Calculated properties

When Pb6STe5 in C2/m is calculated with r2SCAN meta-GGA, the shortest distance from S to its first shell of neighbours is 3.057 Å and the longest distance from S to its first shell of neighbours is 3.075 Å.

When Cd3S2Te in Cm is calculated with HSE06 hybrid DFT, the shortest distance from S to its first shell of neighbours is 2.530 Å and the longest distance from S to its first shell of neighbours is 2.629 Å.

When Li2MgY3S6 in C2/m is calculated with r2SCAN meta-GGA, the shortest distance from S to its first shell of neighbours is 2.645 Å and the longest distance from S to its first shell of neighbours is 2.771 Å.

We ran r2SCAN meta-GGA on ZrTi2SnS8 in C2/m, no. 12 and found that its shortest distance from S to its first shell of neighbours is 2.449 Å and its longest distance from S to its first shell of neighbours is 2.568 Å.

We ran r2SCAN meta-GGA on Ag5SbS4 in C2/m, no. 12 and found that its shortest distance from S to its first shell of neighbours is 2.480 Å and its longest distance from S to its first shell of neighbours is 2.897 Å.

We ran r2SCAN+D3(BJ) on WTiSSe3 in C2/m, no. 12 and found that its shortest distance from S to its first shell of neighbours is 2.416 Å and its longest distance from S to its first shell of neighbours is 2.495 Å.

When MgBeZn4S6 in Cm, no. 8 is calculated with HSE06 hybrid DFT, the shortest distance from S to its first shell of neighbours is 2.120 Å and the longest distance from S to its first shell of neighbours is 2.443 Å.

We ran r2SCAN+D3(BJ) on ordered GaSe0.75S0.25 in Cm, no. 8 and found that its shortest distance from S to its first shell of neighbours is 2.343 Å and its longest distance from S to its first shell of neighbours is 2.359 Å.

We ran r2SCAN+rVV10 on PbS3 in P21/m, no. 11 and found that its shortest distance from S to its first shell of neighbours is 1.888 Å and its longest distance from S to its first shell of neighbours is 2.956 Å.

When ordered SnSe0.25S0.75Te in Cm, no. 8 is calculated with r2SCAN+D3(BJ), the shortest distance from S to its first shell of neighbours is 2.613 Å and the longest distance from S to its first shell of neighbours is 2.659 Å.

When AuAgS4 in P2/c, no. 13 is calculated with HSE06 hybrid DFT, the shortest distance from S to its first shell of neighbours is 2.038 Å and the longest distance from S to its first shell of neighbours is 2.038 Å.

When PdNb2S6 in C2/m, no. 12 is calculated with r2SCAN+D3(BJ), the shortest distance from S to its first shell of neighbours is 2.327 Å and the longest distance from S to its first shell of neighbours is 2.608 Å.

We ran r2SCAN+D3(BJ) on TiZr2S5Se in Cm and found that its shortest distance from S to its first shell of neighbours is 2.423 Å and its longest distance from S to its first shell of neighbours is 2.573 Å.

When HfZrVS6 in P3m1 (+4.5% shear strain between [11-20] and [1-100]) is calculated with rev-vdW-DF2 (remark: doubtful: the cells may differ in a second way, such as a distortion that only some of them made, so their differences needn't come from the stated change), the shortest distance from S to its first shell of neighbours is 2.319 Å.

We ran HSE06+D3 on ZrPt2S6 in C2/m and found that its shortest distance from S to its first shell of neighbours is 2.345 Å and its longest distance from S to its first shell of neighbours is 2.563 Å.

We ran r2SCAN meta-GGA on TiSn3S4Te4 in C2 and found that its shortest distance from S to its first shell of neighbours is 2.411 Å and its longest distance from S to its first shell of neighbours is 2.660 Å.

We ran r2SCAN meta-GGA on TiSn3S6Se2 in C2 and found that its shortest distance from S to its first shell of neighbours is 2.390 Å and its longest distance from S to its first shell of neighbours is 2.623 Å.

We ran HSE06 hybrid DFT on ordered PbCdS0.5Se1.5 in Cm, no. 8 and found that its shortest distance from S to its first shell of neighbours is 2.789 Å and its longest distance from S to its first shell of neighbours is 2.991 Å.

We ran HSE06 hybrid DFT on CsNaZnS2 in C2/c, no. 15 and found that its shortest distance from S to its first shell of neighbours is 2.371 Å and its longest distance from S to its first shell of neighbours is 2.417 Å.

When Hf2Zr2S5Se3 in Pm is calculated with r2SCAN+D3(BJ), the shortest distance from S to its first shell of neighbours is 2.531 Å and the longest distance from S to its first shell of neighbours is 2.570 Å.

We ran r2SCAN+D3(BJ) on PtTa2S4Se2 in C2/m, no. 12 and found that its shortest distance from S to its first shell of neighbours is 2.324 Å and its longest distance from S to its first shell of neighbours is 2.598 Å.

When C7H7NO2S4 in P21/c, no. 14 is calculated with HSE06+D3, the shortest distance from S to its first shell of neighbours is 1.709 Å and the longest distance from S to its first shell of neighbours is 1.750 Å.

When NbW2S3Te3 in Cm, no. 8 is calculated with r2SCAN+D3(BJ), the shortest distance from S to its first shell of neighbours is 2.380 Å and the longest distance from S to its first shell of neighbours is 2.447 Å.

When PbCd3S4 in Pm, no. 6 is calculated with HSE06 hybrid DFT, the shortest distance from S to its first shell of neighbours is 2.535 Å and the longest distance from S to its first shell of neighbours is 2.906 Å.